Computed values

When ordered PbZr<sub>0.5</sub>Hf<sub>0.5</sub>O<sub>3</sub> (Fm-3m, cubic) is calculated with GGA-PBEsol (remark: doubtful), the hole effective mass (harmonic mean over directions) is 0.717 mₑ.
When ordered Mg<sub>0.5</sub>Cd<sub>0.25</sub>Zn<sub>0.25</sub>S (P4mm, tetragonal) is calculated with GGA-PBE, the hole effective mass (harmonic mean over directions) is 0.500 mₑ.
We ran DFT-LDA on ordered Sn<sub>0.75</sub>Ge<sub>0.75</sub>Si<sub>1.5</sub>N<sub>4</sub> (P1, triclinic) (remark: doubtful) and found that its hole effective mass (harmonic mean over directions) is 1.694 mₑ.
When the magnesium gallium aluminum oxide MgGaAlO<sub>4</sub> (Imma, orthorhombic) (+2% biaxial strain parallel to (001)) is calculated with GGA-PBE, the hole effective mass (harmonic mean over directions) is 1.614 mₑ, the elastic strain energy is 5.032 meV atom⁻¹ and the ⟨σ<sub>∥</sub>⟩ (tension positive) is 4.014 GPa.
We ran GGA-PBEsol on ordered Ba<sub>0.5</sub>Sr<sub>0.5</sub>Sb<sub>2</sub>O<sub>6</sub> (P2/m, monoclinic) (uniaxial strain ε = +1.5% along [100]) (remark: doubtful) and found that its hole effective mass (harmonic mean over directions) is 5.046 mₑ.
When ordered Al<sub>0.5</sub>In<sub>0.5</sub>N (P-4m2, tetragonal) is calculated with GGA-PBE, the hole effective mass (harmonic mean over directions) is 0.329 mₑ.
When SnSi<sub>2</sub>C<sub>3</sub> (I-4m2, tetragonal) (-1.2% biaxial strain parallel to (001)) is calculated with GGA-PBEsol, the hole effective mass (harmonic mean over directions) is 0.439 mₑ, the elastic strain energy is 3.926 meV atom⁻¹ and the ⟨σ<sub>∥</sub>⟩ (tension positive) is -4.310 GPa.
When the indium gallium aluminum nitride InGaAlN<sub>3</sub> (P3m1, trigonal) is calculated with GGA-PBE (remark: doubtful), the hole effective mass (harmonic mean over directions) is 0.365 mₑ.
When ordered Sn<sub>0.25</sub>Ge<sub>0.25</sub>Si<sub>0.5</sub>O<sub>2</sub> (P2/m, monoclinic) is calculated with WC, the hole effective mass (harmonic mean over directions) is 1.419 mₑ.
When the lead bismuth niobium oxide PbBi<sub>2</sub>Nb<sub>2</sub>O<sub>9</sub> (I4/mmm, tetragonal) is calculated with DFT-LDA, the hole effective mass (harmonic mean over directions) is 0.864 mₑ.
We ran GGA-PBE on ordered Mg<sub>0.25</sub>Cd<sub>0.25</sub>Zn<sub>0.5</sub>O (P3m1, trigonal) (+2% (11-20) biaxial strain, out-of-plane dimension fixed) and found that its hole effective mass (harmonic mean over directions) is 0.715 mₑ.
We ran GGA-PBE on a two-dimensional structure of ordered GaSe<sub>0.5</sub>S<sub>0.5</sub> (uniaxial strain ε<sub>xx</sub> = +1%, x ∥ shortest lattice vector) (remark: doubtful) and found that its hole effective mass (harmonic mean over directions) is 2.118 mₑ.
We ran GGA-PBEsol on ordered PbS<sub>0.25</sub>Se<sub>0.25</sub>Te<sub>0.5</sub> (P2/m, monoclinic) (remark: doubtful) and found that its hole effective mass (harmonic mean over directions) is 0.122 mₑ.
When the tungsten sulfide WS<sub>3</sub> (Cmce, orthorhombic) is calculated with DFT-LDA, the hole effective mass (harmonic mean over directions) is 0.449 mₑ.
When orthorhombic La<sub>2</sub>Ti<sub>2</sub>O<sub>7</sub> (Cmc2<sub>1</sub>, orthorhombic) (-1.5% biaxial strain parallel to (001)) is calculated with GGA-PBE, the hole effective mass (harmonic mean over directions) is 3.284 mₑ, the elastic strain energy is 3.759 meV atom⁻¹ and the ⟨σ<sub>∥</sub>⟩ (tension positive) is -3.027 GPa.
We ran GGA-PBE on ordered W<sub>0.5</sub>Mo<sub>0.5</sub>O<sub>3</sub> (Cmm2, orthorhombic) (uniaxial strain ε = +2% along [100]) (remark: doubtful) and found that its hole effective mass (harmonic mean over directions) is 1.927 mₑ.